Computed values

compound, case, theory, Hirshfeld charge on Mo [e], Hirshfeld Nα − Nβ for the Mo atom
gaseous Mo(vtms)(CO)5⁻, "doublet, in loosely held pieces, anion of: pentacarbonyl(vinyltrimethylsilane)molybdenum", ωB97X-D3(BJ), 0.15, 0.27